Calculated properties

nickel (Ni) (No. 194) by PBEsol, harmonic -> lowest optical phonon at Γ (negative if imaginary) by PBEsol 106 cm⁻¹, highest phonon at Γ without the LO shift by PBEsol 311 cm⁻¹, lowest phonon among the waves that double the cell (negative if imaginary) by PBEsol 59 cm⁻¹, most imaginary phonon (negative, or 0 if there is none) by PBEsol 0 cm⁻¹, top of the phonon spectrum by PBEsol 311 cm⁻¹, mean phonon frequency by PBEsol 212 cm⁻¹